formula & system & theory & result \\
\hline
gas-phase protolysis WH2Cp2 + CH3CH2OH → WH(CH3CH2O)Cp2 + H2 & - & ωB97X-D3(BJ) & new W–O bond length in the first product 2.03 Å; Mayer bond order of the first product's new tungsten–oxygen bond 0.85; net atomic charge of W in the first product by Hirshfeld partitioning 0.33 e; newly formed H–H bond length in the second product 0.76 Å; Mayer bond index for the second product's new H-H bond 1.00 \\
first intermediate of W–O bond scission in WO2(OH)-OWO2OH (WO3 cluster model) by HF in water & 2 further explicit waters, etchant at 1 mol/L, a path on which the metal first binds the new group; at this point: with the bond whole and a new group other than water on the metal & B3LYP-D4/C-PCM & W–O_LG distance (LG: leaving group) 1.950 Å; d(W–F) of the new bond 1.923 Å; angle θ between the newly formed bond and the bond to the leaving group (LG) 153 ° \\
the second transition state in the aqueous cleavage of the W-O bond of WO2(OH)-OWO2OH (a cluster model of WO3) by HO2⁻ (keeping its O-O bond) & 3 further explicit waters, etchant at 1 mol/L, a path on which the metal first binds the new group; at this point: W-O breaks & B3LYP-D4/C-PCM & W–O_LG distance (LG: leaving group) 3.163 Å; magnitude of the imaginary vibrational frequency 49 cm^-1 \\